o-Hf$_{0.5}$Zr$_{0.5}$O$_{2}$(100) on a-SiO$_{2}$, Si atom (bonded to 4 O at 1.58 to 1.78 Å; 2.6 Å from the defect's centre; 4.9 Å into the amorphous SiO2 from the interface) at an O vacancy (charge +2; 3.0 Å into the amorphous SiO2 from the interface) in a stack; HSE06 ΔSCF (remark: atoms' shifts narrowly missed their lab check; one small model of the interface; the alloy is an ordered stand-in; the frozen core made Si's shifts 12% too large in test molecules); core-level Si 2p binding-energy shift (relative to the same atom without the defect): 2.15 eV
SiO$_{2}$/Si$_{0.75}$Ge$_{0.25}$(001) stack with the Si$_{0.75}$Ge$_{0.25}$ coherently strained to silicon, Si atom (bonded to 3 Si at 2.35 to 2.43 Å; 2.0 Å from the defect's centre; 6.6 Å into the Si0.75Ge0.25 from the interface) at a Ge vacancy (charge -1; spin moment 1 μB; 7.7 Å into the Si0.75Ge0.25 from the interface) in a stack; PBEsol ΔSCF on HSE06 geometries (remark: atoms' shifts narrowly missed their lab check; one small model of the interface; the alloy is an ordered stand-in; the mean of any spin-split line; the frozen core made Si's shifts 12% too large in test molecules); core-level Si 2p binding-energy shift (relative to the mean line inside the Si0.75Ge0.25 without the defect): -0.56 eV
SiO2 on Si(001) under 1.5% biaxial compression, Si atom (bonded to 4 O at 1.61 to 1.62 Å; bonded to the added O; 3.4 Å into the amorphous SiO2 from the interface) at interstitial O (charge -1; spin moment 1 μB; 4.1 Å into the amorphous SiO2 from the interface) in a stack; r2SCAN ΔSCF on HSE06 geometries (remark: atoms' shifts narrowly missed their lab check; one small model of the interface; the mean of any spin-split line; includes a wider rearrangement of the stack; atoms move off their sites; a lower structure may be missing; the frozen core made Si's shifts 12% too large in test molecules; includes this model's interface dipole; not converged with the cell's size); core-level Si 2p binding-energy shift (relative to the mean line inside the Si without the defect): 3.53 eV
Si4O5N2 on Si(001), Si atom (bonded to 3 Si at 2.37 to 2.44 Å; 3.2 Å from the defect's centre; 0.8 Å into the Si from the interface) at an O vacancy with added H (charge -1; 2.1 Å into the amorphous Si4O5N2 from the interface) in a stack; r2SCAN ΔSCF on HSE06 geometries (remark: atoms' shifts narrowly missed their lab check; one small model of the interface; the frozen core made Si's shifts 12% too large in test molecules); core-level Si 2p binding-energy shift (relative to the mean line inside the Si without the defect): -1.33 eV
Si$_{3}$N$_{4}$-covered Si(001), Si atom (bonded to 4 Si at 2.30 to 2.48 Å; 3.5 Å from the defect's centre; 2.6 Å into the Si from the interface) at an N dangling bond (backed by two Si) with added H (charge +2; 0.1 Å into the amorphous Si3N4 from the interface) in a stack; r2SCAN ΔSCF on HSE06 geometries (remark: atoms' shifts narrowly missed their lab check; one small model of the interface; includes a wider rearrangement of the stack; the frozen core made Si's shifts 12% too large in test molecules); core-level Si 2p binding-energy shift (relative to the same atom without the defect): 0.66 eV
amorphous SiO2 on amorphous InGaZnO4 (model 2), Si atom (bonded to 1 F at 1.58 Å and 3 O at 1.62 to 1.64 Å; bonded to the added F; 0.9 Å into the amorphous SiO2 from the interface) at an O vacancy with added 2 F (charge 0; at the interface) in a stack; r2SCAN ΔSCF on HSE06 geometries (remark: atoms' shifts narrowly missed their lab check; one small model of the interface; the frozen core made Si's shifts 12% too large in test molecules); core-level Si 2p binding-energy shift (relative to the same atom without the defect): 0.61 eV
Si3N4 on the polar faces of GaN, Si atom (bonded to 3 N at 1.71 to 1.79 Å; 1.6 Å from the defect's centre; 4.4 Å into the amorphous Si3N4 from the interface at the Ga face (0001) of GaN) at an N vacancy (charge +1; 3.4 Å into the amorphous Si3N4 from the interface at the Ga face (0001) of GaN) in a stack; PBEsol ΔSCF on HSE06 geometries (remark: atoms' shifts narrowly missed their lab check; one small model of the interface; the frozen core made Si's shifts 12% too large in test molecules); core-level Si 2p binding-energy shift (relative to the mean line inside the amorphous Si3N4 without the defect): 0.11 eV; initial-state part of the Si 2p shift (relative to the mean line inside the amorphous Si3N4 without the defect): 0.65 eV; final-state (screening) part of the Si 2p shift (relative to the mean line inside the amorphous Si3N4 without the defect): -0.54 eV
HfO$_{2}$ on SiO$_{2}$ (both amorphous), Si atom (bonded to 1 H at 1.45 Å and 3 O at 1.63 to 1.64 Å; bonded to the added H; 0.6 Å into the amorphous SiO2 from the interface) at interstitial H (charge -1; 1.5 Å into the amorphous SiO2 from the interface) in a stack; r2SCAN ΔSCF on HSE06 geometries (remark: atoms' shifts narrowly missed their lab check; one small model of the interface; the frozen core made Si's shifts 12% too large in test molecules); core-level Si 2p binding-energy shift (relative to the mean line inside the amorphous SiO2 without the defect): -1.67 eV
SiO$_{2}$/Si$_{0.5}$Ge$_{0.5}$(001) stack with the Si$_{0.5}$Ge$_{0.5}$ coherently strained to silicon, Si atom (bonded to 1 O at 1.68 Å, 1 Ge at 2.40 Å and 1 Si at 2.41 Å; 1.4 Å from the defect's centre; 0.6 Å into the Si0.5Ge0.5 from the interface) at an O vacancy (charge 0; 0.2 Å into the Si0.5Ge0.5 from the interface) in a stack; r2SCAN ΔSCF on HSE06 geometries (remark: atoms' shifts narrowly missed their lab check; one small model of the interface; the alloy is an ordered stand-in; the frozen core made Si's shifts 12% too large in test molecules); core-level Si 2p binding-energy shift (relative to the same atom without the defect): -0.73 eV
4H-SiC (P63mc), Si on C's site next to Si on C's site, 4H polytype, charge +2, on the C site with 4 Si at 1.88 to 1.90 Å, atom: Si with 3 C at 1.84 to 1.88 Å and 1 Si at 2.34 Å, bonded to the defect's own Si; PBEsol ΔSCF on r2SCAN geometries (remark: such values missed their lab check; the frozen core may make Si's shifts 10 to 20% too large); core-level Si 2p binding-energy shift (relative to the same site in the perfect crystal): 0.71 eV; core-level Si 2p binding-energy shift (relative to the mean over Si's sites in the perfect crystal): 0.69 eV
Al$_{2}$O$_{3}$ on SiO$_{2}$ (both amorphous), Si atom (bonded to 4 O at 1.56 to 1.77 Å; 2.6 Å from the defect's centre; 3.9 Å into the amorphous SiO2 from the interface) at an O vacancy (charge +2; 4.8 Å into the amorphous SiO2 from the interface) in a stack; HSE06 ΔSCF (remark: atoms' shifts narrowly missed their lab check; one small model of the interface; atoms move off their sites; the frozen core made Si's shifts 12% too large in test molecules); core-level Si 2p binding-energy shift (relative to the mean line inside the amorphous SiO2 without the defect): 1.72 eV
HfO$_{2}$/SiO$_{2}$ bilayer on (001)-oriented Si$_{0.75}$Ge$_{0.25}$ epitaxially strained to the Si lattice, Si atom (bonded to 1 F at 1.63 Å, 1 O at 1.65 Å, 1 Si at 2.35 Å and 1 Ge at 2.43 Å; bonded to the added F; 0.3 Å into the Si0.75Ge0.25 from the Si0.75Ge0.25/SiO2 interface at the channel's upper face) at an O vacancy with added 2 F (charge 0; 0.2 Å into the Si0.75Ge0.25 from the Si0.75Ge0.25/SiO2 interface at the channel's upper face) in a stack; HSE06 ΔSCF (remark: atoms' shifts narrowly missed their lab check; one small model of the interface; the alloy is an ordered stand-in; the frozen core made Si's shifts 12% too large in test molecules); core-level Si 2p binding-energy shift (relative to the same atom without the defect): 0.27 eV
amorphous SiO2 between TiN(001) electrodes with 1.7 more O per nm², Si atom (bonded to 4 O at 1.58 to 1.69 Å; bonded to the added O; 2.8 Å into the amorphous SiO2 from the electrode's outer plane) at interstitial O (1.8 Å into the amorphous SiO2 from the electrode's outer plane) in a stack; LAK ΔSCF on r2SCAN geometries (remark: atoms' shifts narrowly missed their lab check; one small model of the interface; the frozen core made Si's shifts 12% too large in test molecules); core-level Si 2p binding-energy shift (relative to the same atom without the defect): 0.16 eV
h-boron nitride, $\mathrm{Si_{B}}$-$\mathrm{V_{N}}$ associate, at the measured lattice, charge -2, atom: Si with 2 N at 1.93 to 1.96 Å and 3 B at 1.94 to 2.29 Å, part of the defect; r2SCAN ΔSCF (remark: such values missed their lab check; the frozen core may make Si's shifts 10 to 20% too large); core-level Si 2p binding-energy shift (relative to Si on B's site at charge +1): -6.37 eV; initial-state part of the Si 2p shift (relative to Si on B's site at charge +1): -5.73 eV; final-state (screening) part of the Si 2p shift (relative to Si on B's site at charge +1): -0.64 eV
SiO2 on Si3N4, Si atom (bonded to 1 O at 1.71 Å, 3 N at 1.75 to 1.81 Å and 1 Se at 2.44 Å; bonded to the added Se; 2.0 Å into the amorphous Si3N4 from the interface) at an N dangling bond (backed by two Si) with Se in place of the N (charge -2; 3.7 Å into the amorphous Si3N4 from the interface) in a stack; r2SCAN ΔSCF on HSE06 geometries (remark: atoms' shifts narrowly missed their lab check; one small model of the interface; atoms move off their sites; the frozen core made Si's shifts 12% too large in test molecules); core-level Si 2p binding-energy shift (relative to the same atom without the defect): -1.88 eV
cubic yttria (Ia-3), $\mathrm{Si_{Y}}$-$\mathrm{Zr_{Y}}$ associate, charge 0, on the Y site with 6 O at 2.25 to 2.33 Å, atom: Si with 3 O at 1.70 to 1.71 Å and 3 Y at 2.91 to 3.02 Å, part of the defect; PBEsol ΔSCF on r2SCAN geometries (remark: such values missed their lab check; the frozen core may make Si's shifts 10 to 20% too large); core-level Si 2p binding-energy shift (relative to Si on Y's site at charge +1): -1.47 eV